Computed values

* Sn on Ga's site with added H near the interface of amorphous HfO2 on amorphous InGa3Zn2O8, 2.6 Å into the amorphous InGa3Zn2O8 from interface 1: r2SCAN (remark: one site in one model; includes a wider rearrangement of the stack; not checked against measurements) binding energy (positive if bound) relative to interstitial H 4.9 Å into the amorphous InGa3Zn2O8, Fermi level at the VBM of amorphous InGa3Zn2O8 0.28 eV, H binding energy relative to interstitial H 4.9 Å into a-InGa3Zn2O8, positive if bound, EF at the CBM of a-InGa3Zn2O8 0.28 eV